Formula & System & Method & Remark & Segregation energy from its most stable form, which pushes one Co off its site into an interstice, in bulk CoSi2 (negative if bound) (most stable site) [eV] \\
\hline
interstitial B at the coincidence interface of Si-terminated CoSi2(111) with bcc Ta(110) & Γ = 1/1.22 atoms/nm², 5:8 interface supercell, twisted by 24.7°, Ta lattice strained 0.5% and -1.5% & r²SCAN & not checked against measurements; an idealized interface, with no sites tried inside the Ta; it's nearly two separate defects in one place & -0.85 \\